Mo12PtAg2Al in P2/m, monoclinic, neutral Mo_Ag (site 1 of 2), 32-atom cell, from the pure elements by SevenNet-0 (machine-learned potential) → formation energy -1.4 eV